PBEsol+D3(BJ) run on ordered ZnS0.25Te0.75 [P-43m, #215] finished: effective mass of electrons = 0.10 m_0
r²SCAN+D3(BJ) run on C4O2Se4 [P21/c, #14], constrained to the C4O2S4 lattice finished: effective mass of electrons = 1.83 m_0
mBJ run on pyrochlore Lu2Pt2O7, (111) plane strained biaxially by -3.6%, remaining dimensions unchanged finished: effective mass of electrons = 1.28 m_0
PBEsol run on YAlCO [R-3m, #166], -2.4% strain along the [11-20] axis, no transverse cell relaxation finished: effective mass of electrons = 0.36 m_0
AM05 run on Zn2HgS2Te [I-4m2, #119], at p = 3 GPa finished: effective mass of electrons = 0.09 m_0
MS2 run on Ga4TeSeS2, sheet, uniaxial Δa/a0 = +0.75%, with a the shortest lattice vector finished: effective mass of electrons = 0.24 m_0
LAK run on NaIn4I5 [R-3m, #166] finished: effective mass of electrons = 0.44 m_0
HSE06 run on AuTlI4 [C2/m, #12] finished: effective mass of electrons = 0.37 m_0